{"formula": "Mg26SiTe27", "sg": "R3m, rhombohedral", "xc": "HSE06 hybrid DFT", "calculated band gap with SOC [eV]": 2.37}